Compound & Space group & Case & Method & Remark & Result \\
\hline
Li4TlSbO6 & C2/m & - & r²SCAN+rVV10 & - & cell volume per atom 10 Å^3/atom \\
TmBe3N3 & P6_3/mmc & - & r2SCAN & 4f moments left out & magnetization M 0.0 Bohr magnetons per atom \\
Nb5Si3 & I4/mcm & - & PBE & - & magnetization M 0.0 Bohr magnetons per atom \\
H in Rh with 1000 ppm Ir at 150 °C & - & - & PBE & - & Em 0.480 eV; binding energy at the trapping site -0.0126 eV \\
trirutile-type lithium hexafluorotitanate & - & - & r2SCAN & - & ΔHf -3.5 eV per atom \\
Gd2Fe2I & P-6m2 & - & r2SCAN & - & crystallographic density Dx 7.31 g/cm^3; energy above the convex hull of competing phases 20 meV atom⁻¹; cohesive energy (E_coh) 4.17 eV per atom; Fermi-level density of states 0.72 per eV per atom \\
LiMgHfPd & P4/nmm & - & r2SCAN & - & cell volume per atom 18 Å^3/atom \\
BeAl2O4 & Fd-3m & (100) surface & r2SCAN & - & surface energy per unit area 2.2 J/m^2 \\